DFT results

Crystal, Case, Method, Remark, Thermodynamic energy threshold E_thr at 0 K [eV]
gas-phase DEA pathway of SeH(NCO) with SeH⁻ as the ionic fragment and NCO as the neutral fragment, -, PBE0-D3(BJ)//ωB97X-D3(BJ), not checked against measurements, 0.43
"e + GeBrI2 → Br + GeI2+ + 2e (dissociative ionization, gas phase)", -, ωB97M-V//ωB97X-D3(BJ), not checked against measurements, 10.55
gas-phase dissociative ionization e⁻ + Hf(iPr)(OMe)3 → Hf(OMe)3⁺ + iPr + 2 e⁻, -, ωB97M-V//ωB97X-D3(BJ), not checked against measurements, 8.93
gas-phase dissociative ionization e⁻ + MeOH → CH2OH + H⁺ + 2 e⁻, parent molecule: methanol, PBE0-D3(BJ)//ωB97X-D3(BJ), -, 17.54
gas-phase dissociative ionization e⁻ + MoO2(NMe2) → MoO(NMe2)⁺ + O + 2 e⁻, -, r2SCAN-D4//ωB97X-D3(BJ), not checked against measurements, 14.09
gas-phase dissociative ionization e⁻ + InMe2(NSi2H6) → InMe2⁺ + NSi2H6 + 2 e⁻, -, CCSD(T)//ωB97X-D3(BJ), not checked against measurements, 9.68
the gas-phase ion-pair formation e⁻ + BaCl → Ba⁺ + Cl⁻ + e⁻, -, PBE0-D3(BJ)//ωB97X-D3(BJ), not checked against measurements, 6.37
gas-phase electron-impact dissociative ionization e + TiF2(OH) → TiF2⁺ + OH + 2e, -, B2GP-PLYP-D3(BJ)//ωB97X-D3(BJ), not checked against measurements, 13.07